Computed values

Q: What does PBEsol give for Pt3NiGeSi3 (Pm) (at 5 GPa)?
A: The maximum distance from Ni to its first-shell neighbors is 2.879 Å and the dilatation ΔV/V is -2.482 %.

Q: What does PBEsol give for Ni₃Sn₄ intermetallic (C2/m) (biaxial ε_∥ = +0.5%, (001) plane)?
A: The maximum distance from Ni to its first-shell neighbors is 2.738 Å and the strain perpendicular to the (001) plane is -0.434 %.

Q: What does PBE give for strontium nickel oxide (Sr₃Ni₂O₅) (Immm) (biaxial ε_∥ = -2.4%, (100) plane)?
A: The maximum distance from Ni to its first-shell neighbors is 1.916 Å and the strain perpendicular to the (100) plane is 1.754 %.

Task: estimate the PBE result for cobalt nickel germanide (CoNiGe₂) (Pmn2₁) (biaxial ε_∥ = -2%, (001) plane).
Answer: maximum distance from Ni to its first-shell neighbors 2.945 Å and strain perpendicular to the (001) plane 2.286 %

Q: What does PBEsol give for PtNi₄Zn₅ intermetallic (C2/m) (under uniaxial strain of -1.5% in the [100] direction)?
A: The maximum distance from Ni to its first-shell neighbors is 2.752 Å and the average transverse strain is 0.607 %.

Q: What does LDA give for CoNi2Si6 (Immm) (-0.8% biaxial strain in the (001) plane)?
A: The maximum distance from Ni to its first-shell neighbors is 2.314 Å and the strain perpendicular to the (001) plane is 0.614 %.

Q: What does PBEsol give for HfNiGeSi (Pmn2₁)?
A: The maximum distance from Ni to its first-shell neighbors is 2.451 Å.

Task: estimate the PBEsol result for cobalt nickel silicide (Co₂NiSi₆) (Immm) (under uniaxial strain of +0.5% in the [001] direction).
Answer: maximum distance from Ni to its first-shell neighbors 2.334 Å and average transverse strain -0.146 %